Simulation summary

Q: What does DFT (r2SCAN) give for alpha'-Sr2SiO4 (remark: has imaginary modes)?
A: The electronic dielectric constant is 3.10, the optical index n is 1.76, the birefringence Δn is 0.038, the optical reflectivity at photon energies below Eg is 0.076, the optical polarizability is 9.56 Å³ per formula unit and the frequency of the highest polar LO mode is 1033 1/cm.
As measured, it has a refractive index of 1.7275 (orthorhombic, at 589 nm, least principal value).

Task: estimate the r²SCAN and r²SCAN+rVV10 result for BaY2S4 (space group #63).
Answer: electronic dielectric constant 5.55, ε_ionic 9.63, optical index n 2.36, birefringence Δn 0.042, optical reflectivity at photon energies below Eg 0.163 and optical polarizability 25.8 Å³ per formula unit

Q: What does r²SCAN and HSE06 give for double perovskite LiPr2OsO6?
A: The electronic dielectric constant is 4.68, the ε_ionic is 13.9, the optical index n is 2.16, the birefringence Δn is 0.052, the optical reflectivity at photon energies below Eg is 0.135 and the optical polarizability is 16.2 Å³ per formula unit.

Task: estimate the hybrid DFT (HSE06) result for BaMgTe2 (space group Pnma).
Answer: electronic dielectric constant 6.15, optical index n 2.48, birefringence Δn 0.079, optical reflectivity at photon energies below Eg 0.181 and optical polarizability 21.0 Å³ per formula unit

Task: estimate the hybrid DFT (HSE06) result for glaserite-type K3NaMo2O8 (space group #164).
Answer: electronic dielectric constant 2.59, optical index n 1.61, birefringence Δn 0.029, optical reflectivity at photon energies below Eg 0.055 and optical polarizability 19.6 Å³ per formula unit

Task: estimate the DFT (r2SCAN) result for TcP3 (space group Pnma).
Answer: electronic dielectric constant 18.7, ε_ionic 11.5, optical index n 4.32, birefringence Δn 0.318, optical reflectivity at photon energies below Eg 0.390 and optical polarizability 12.6 Å³ per formula unit

Q: What does hybrid DFT (HSE06) give for Zn3MnO4 (space group #31)?
A: The electronic dielectric constant is 3.80, the optical index n is 1.95, the birefringence Δn is 0.015, the optical reflectivity at photon energies below Eg is 0.104 and the optical polarizability is 11.3 Å³ per formula unit.

Task: estimate the r²SCAN and r²SCAN+rVV10 result for Bi5Al3Cl12 (space group #167).
Answer: electronic dielectric constant 4.09, ε_ionic 7.43, optical index n 2.02, birefringence Δn 0.115, optical reflectivity at photon energies below Eg 0.114 and optical polarizability 72.0 Å³ per formula unit

Task: estimate the hybrid DFT (HSE06) result for defect chalcopyrite MnGa2Se4.
Answer: electronic dielectric constant 6.13, optical index n 2.48, birefringence Δn 0.032, optical reflectivity at photon energies below Eg 0.180 and optical polarizability 26.6 Å³ per formula unit

Q: What does DFT (r2SCAN) give for Ca5Nb4O15 (space group P-3m1) (remark: has imaginary modes)?
A: The electronic dielectric constant is 4.64, the optical index n is 2.15, the birefringence Δn is 0.114, the optical reflectivity at photon energies below Eg is 0.134, the optical polarizability is 39.8 Å³ per formula unit and the frequency of the highest polar LO mode is 913 1/cm.

Q: What does hybrid DFT (HSE06) give for CrXeF6 (space group #14)?
A: The electronic dielectric constant is 2.45, the optical index n is 1.57, the birefringence Δn is 0.210, the optical reflectivity at photon energies below Eg is 0.049 and the optical polarizability is 10.2 Å³ per formula unit.

Task: estimate the hybrid DFT (HSE06) result for CoSbS (space group Pbca).
Answer: electronic dielectric constant 16.1, optical index n 4.01, birefringence Δn 0.082, optical reflectivity at photon energies below Eg 0.361 and optical polarizability 10.0 Å³ per formula unit